Simulation summary

| formula | case | method | remark | result |
|---|---|---|---|---|
| elementary step HCOOH* → COOH* + H* on N(CH3)2-covered Mo(110) with 4.5 preadsorbed N(CH3)2 per nm² | slab area 1.12 × 10⁻¹⁴ cm² per cell | harmonic transition-state theory on rev-vdW-DF2 | this method missed its lab check on clean surfaces' barriers; the layer rearranges into a higher form than its reference, and a lower one may exist; any barrier to entering the layer is left out | log10 γ (reaction probability per gas-phase collision with the surface, no blocking by the layer, 300 °C) 0.0 |
| N2H4* → NH2NH* + H* on Ru(0001) with 3.1 nm⁻² of preadsorbed N,N'-dimethylacetamidinate | 1.59 nm² cell, Me-amd: N,N'-dimethylacetamidinate | harmonic transition-state theory on optB88-vdW//rev-vdW-DF2 | the same calculation in rev-vdW-DF2 missed its lab check on clean surfaces' barriers; any barrier to entering the layer is left out | log10 γ (reaction probability per gas-phase collision with the surface, no blocking by the layer, 300 °C) -4.0 |
| reaction H2* → 2 H* on Si-terminated tetragonal WSi2(112) precovered with 14.5 Si per nm² | slab area 1.24 × 10⁻¹⁴ cm² per cell | harmonic transition-state theory on rev-vdW-DF2 | this method missed its lab check on clean surfaces' barriers; the surface itself rearranges; the layer rearranges into a lower form than its reference; the search may have missed a lower arrangement of the layer | log10 of the reactive sticking coefficient at 300 °C -4.2 |
| chd* → cyclo[CH2CHCHCHCHCH]* + H* on Rh(111) at a CH2CHCH2 precoverage of 3.0 nm⁻² | 1.01 nm² cell, chd: 1,3-cyclohexadiene | harmonic transition-state theory on RPBE//rev-vdW-DF2 | the barrier may be too high, as the path starts above the reactants' lowest state; the layer rearranges into a higher form than its reference, and a lower one may exist; any barrier to entering the layer is left out; may be too fast, as any rise to the separated fragments isn't counted | log10 γ (reaction probability per gas-phase collision with the surface, no blocking by the layer, 300 °C) -21.7 |
| reaction Ir(CH2CHCHCH2)(Cp)* → Ir(cyclo[CCHCHCHCH])(CH2CHCHCH2)* + H* on Ir(111) precovered with 5.6 CO per nm² | slab area 1.61 × 10⁻¹⁴ cm² per cell | harmonic transition-state theory on optB88-vdW//rev-vdW-DF2 | the same calculation in rev-vdW-DF2 missed its lab check on clean surfaces' barriers; the barrier may be too low, as DFT didn't follow the whole path; any barrier to entering the layer is left out; may be too fast, as any rise to the separated fragments isn't counted | log10 γ (reaction probability per gas-phase collision with the surface, no blocking by the layer, 300 °C) 0.0 |
| surface-bound SiI3N(C(CH3)(NCH(CH3)2))(CH(CH3)2) splitting into surface-bound iPr-amd and SiI3 on NiSi(010) with Ni/Si termination (axes b < a < c) | iPr-amd: N,N'-diisopropylacetamidinate | harmonic transition-state theory on rev-vdW-DF2 | this method missed its lab check on barriers; the surface itself rearranges; a lower path, on which other bonds change too, may exist; only an estimate, as no saddle converged; further bonds break past the saddle | log10 of the reactive sticking coefficient at 300 °C -3.6 |
| the reaction Co(Me-amd)2* → Co(CH3NC(CH2)NCH3)(Me-amd)* + H* on Si-terminated CoSi2(111) precovered with 6.1 I per nm² | 1.49 nm² cell, Me-amd: N,N'-dimethylacetamidinate | harmonic transition-state theory on RPBE//rev-vdW-DF2 | the surface itself rearranges; the search may have missed a lower arrangement of the layer; may be too fast, as any rise to the separated fragments isn't counted | log10 γ (reaction probability per gas-phase collision with the surface, no blocking by the layer, 300 °C) -30.9 |